r2SCAN run on Li3NbO4 (I4/mmm), at 6 GPa finished: lattice constant a = 4.070 Å, lattice constant c = 8.166 Å, density = 4.363 g/cm³, mean distance to the nearest neighbour = 1.988 Å, shortest distance from O to its first shell of neighbours = 1.907 Å, longest distance from O to its first shell of neighbours = 2.177 Å
r²SCAN+D3(BJ) run on AtBiS (P21/m), +1.5% uniaxial strain parallel to [100] finished: lattice constant a = 7.194 Å, lattice constant b = 4.198 Å, lattice constant c = 7.341 Å, density = 6.800 g/cm³, mean distance to the nearest neighbour = 2.878 Å, shortest distance from At to its first shell of neighbours = 3.307 Å
PBEsol run on I4In2Sn (C2/m), under an applied pressure of 1.5 GPa finished: volume = 34.5 Å³ per atom
PET-OMat-S (machine-learned potential) run on AlBGa2N4 (P-42m) finished: formation energy = -0.73 eV per atom
PBEsol run on Cl6CsFrTi (F-43m) finished: volume = 30.1 Å³ per atom
HSE06 run on MoNZr (P4/nmm), under an applied pressure of 16 GPa finished: volume = 12.6 Å³ per atom
HSE06 run on CN3Nb3Ti (P4mm) finished: computed band gap = 0.00 eV
HSE06 run on AgZr6Al (P4/mmm) (remark: without LO-TO splitting) finished: highest zone-center phonon = 252 cm⁻¹